First-principles data

crystal; symmetry; method; remark; ΔH_f [eV per atom]
La2Al2Ge; Cmcm; MACE-MPA-0 (machine-learned potential); -; -0.66
Cu3NbS4; I-42m; PBEsol; -; -0.54
ordered CoAsTe0.75Se0.25; R3; r2SCAN; -; -0.24
Pt3NiTe8; R-3m; r²SCAN+D3(BJ); -; -0.35
LiFeHfTiO6; R3; r2SCAN; -; -2.84
Ru6CoAl; Pm-3; GAM; doubtful: it includes the strain energy of another functional's geometry; 0.19
PdCu5P; P4/mmm; r2SCAN; -; -0.05
In3Y4Fe2; P2/m; MACE-MPA-0 (machine-learned potential); -; -0.32
HfW4Se5Te5; P3m1; SCAN+rVV10; doubtful: it includes the strain energy of another functional's geometry; -0.15
Fe4Co5; I4/mmm; MACE-MPA-0 (machine-learned potential); -; -0.02
Cu2HgSnSeS2Te; Cm; PBEsol+D3(BJ); doubtful: it includes the strain energy of another functional's geometry; -0.23
Zr2W3TiC6; P4mm; LDA; doubtful: it includes the strain energy of another functional's geometry; -0.40
CaY2O4; Fd-3m; LDA; -; -3.76
ordered Ge0.5Sn0.5ZrC; I-4m2; PBEsol; -; 0.35
MnCd7SeTe7; Pmm2; PBEsol; -; -0.34
Fe5Co6Ga; Cmmm; PBEsol; -; -0.09